Computed values

At the r2SCAN with HSE06 band edges level, Sc on Zr's site in monoclinic ZrO2 in P21/c (in the growth that favours it most, with chemical potentials relative to the elements of -8.01 eV for Sc and -9.04 eV for Zr) (remark: not checked against measurements) shows a formation energy at the VBM for charge state -1 of 2.53 eV and a defect formation energy with E_F halfway between the VBM and CBM of -0.07 eV.